[harmonic transition-state theory on optB88-vdW//rev-vdW-DF2] the reaction Ru(CH2CHCH2)2* → Ru(CH2CHCH2)(CH2CCH2)* + H* on Ru(0001) (remark: the same calculation in rev-vdW-DF2 missed its lab check on barriers; the barrier may be far too high, as the path may not begin at the reactant's lowest pose): base-10 logarithm of the forward reaction rate constant in s⁻¹ at 200 °C = 7.4, base-10 logarithm of the forward reaction rate constant in s⁻¹ at 300 °C = 8.5, base-10 logarithm of the forward reaction rate constant in s⁻¹ at 400 °C = 9.2, log10 kb (s⁻¹ per site, unit coverages) at 300 °C = 4.7
[harmonic transition-state theory on RPBE//rev-vdW-DF2] the reaction CH3CO* → CH3* + CO* on Mo(111): base-10 logarithm of the forward reaction rate constant in s⁻¹ at 200 °C = 6.8, base-10 logarithm of the forward reaction rate constant in s⁻¹ at 300 °C = 8.0, base-10 logarithm of the forward reaction rate constant in s⁻¹ at 400 °C = 8.8, log10 kb (s⁻¹ per site, unit coverages) at 300 °C = 4.3